compound, symmetry, system, method, remark, result
Si2GeSn, R3m, "substitutional magnesium impurity at the tin site, substituted fraction x = 1/7", DFT-PBEsol, doubtful, substitution energy 1.3 eV
MgHfN2(1 1 0) surface, I-42d, 3.4-Å-thick slab, DFT-PBE, -, mean distance to the nearest neighbour 1.961 Å; distance between the film's outermost nuclei 1.866 Å; shortest distance between two atoms 1.927 Å